DFT results

rev-vdW-DF2 gives CuPt2Sc in I4/mmm a heat of formation of -0.87 eV/atom.
HSE06 predicts that ordered YAgZn0.5Hg0.5Ga2 in C222 has a heat of formation of -0.44 eV/atom.
PBEsol gives GeLiP in R3m a heat of formation of -0.17 eV/atom.
PET-OMat-S (machine-learned potential) gives CrH6Na3 in R-3 a heat of formation of -0.15 eV/atom.